First-principles data

amorphous ZrO2 on amorphous Al2O3, Zr atom (bonded to 6 O at 1.98 to 2.79 Å; 2.3 Å from the defect's centre; 1.7 Å into the amorphous ZrO2 from the interface) at an O vacancy (charge +2; 1.8 Å into the amorphous ZrO2 from the interface) in a stack by HSE06 ΔSCF (remark: atoms' shifts narrowly missed their lab check; one small model of the interface; includes a wider rearrangement of the stack) → Zr 3d core-level shift (CLS) referenced to the same atom in the defect-free cell 0.56 eV
amorphous Hf0.5Zr0.5O2/amorphous SiO2 heterostructure, Zr atom (bonded to 6 O at 2.03 to 2.49 Å; 3.9 Å from the defect's centre; 6.0 Å into the amorphous Hf0.5Zr0.5O2 from the interface) at interstitial H (charge +2; spin moment 1 μB; 5.0 Å into the amorphous Hf0.5Zr0.5O2 from the interface) in a stack by HSE06 ΔSCF (remark: atoms' shifts narrowly missed their lab check; one small model of the interface; the mean of any spin-split line) → EB − ⟨EB⟩ for Zr 3d (average taken inside the amorphous Hf0.5Zr0.5O2 without the defect) 0.54 eV
Hf0.5Zr0.5O2/SiO2 on Si(001), Zr atom (bonded to 6 O at 1.98 to 2.30 Å; 2.4 Å from the defect's centre; 3.2 Å into the amorphous Hf0.5Zr0.5O2 from the SiO2/Hf0.5Zr0.5O2 interface nearest the channel's lower face) at an O vacancy (charge +2; 0.9 Å into the amorphous Hf0.5Zr0.5O2 from the SiO2/Hf0.5Zr0.5O2 interface nearest the channel's lower face) in a stack by HSE06 ΔSCF (remark: atoms' shifts narrowly missed their lab check; one small model of the interface; includes a wider rearrangement of the stack; atoms move off their sites; without the defect, a final state kept from drawing electrons into an empty level; a final state kept from drawing electrons into an empty level) → Zr 3d core-level shift (CLS) referenced to the same atom in the defect-free cell 0.00 eV
orthorhombic Hf0.5Zr0.5O2 thin film between (111)-oriented TiN electrodes, Zr atom (bonded to 5 O at 2.17 to 2.34 Å; bonded to the added O; 2.5 Å into the orthorhombic Hf0.5Zr0.5O2 from the electrode's outer plane that the polarization points towards) at interstitial O (1.4 Å outside the electrode's outer plane that the polarization points towards) in a stack by r²SCAN ΔSCF (remark: atoms' shifts narrowly missed their lab check; one small model of the interface; the stack's own moments are left out; without the defect, a final state screened by an electron from the metal, up to 1 eV under the poorly screened one; a final state screened by an electron from the metal, up to 1 eV under the poorly screened one) → Zr 3d core-level shift (CLS) referenced to the same atom in the defect-free cell 0.33 eV